| Formula | Symmetry | System | Theory | Remark | Result |
|---|---|---|---|---|---|
| hafnium zirconate | Pc, monoclinic | Si_Hf-C_O, polar orthorhombic phase, Hf and Zr in alternate (001) planes, charge -1, spin 1/2, on the O site with 2 Hf and 2 Zr at a mean 2.19 Å, about C1 symmetry, nucleus: Zr with 6 O at 2.04 to 2.28 Å and 1 C at 2.33 Å, 2.33 Å from the atom with the most spin | PBEsol on HSE06 geometries | this charge is never the stable one | ⁹¹Zr quadrupole coupling constant CQ -16.1 MHz; spin-up minus spin-down electron count in the atom's Voronoi cell 0.060 electrons |
| monoclinic zirconium oxide | P21/c, monoclinic | Cl_O-Ca_Zr, charge -2, spin 1/2, on the O site with 3 Zr at a mean 2.09 Å, about C1 symmetry, nucleus: Zr with 7 O at 2.07 to 2.29 Å, 3.11 Å from the atom with the most spin | HSE06 | not checked against measurements | ⁹¹Zr quadrupole coupling constant CQ 11.5 MHz; asymmetry parameter of the electric-field-gradient (EFG) tensor 0.79 |